First-principles data

| Compound | Space group | Theory | ρ_calc [g/cm^3] | Cohesive energy [eV atom⁻¹] |
|---|---|---|---|---|
| Fe2CrVO6 | R3, #146 | DFT-r2SCAN | 5.21 | 5.57 |